Calculated properties

1. ordered Rb0.75K0.25H in Pm-3m, neutral V_K defect, 32-site supercell: HSE06 (remark: doubtful) net spin moment of the cell 1 μB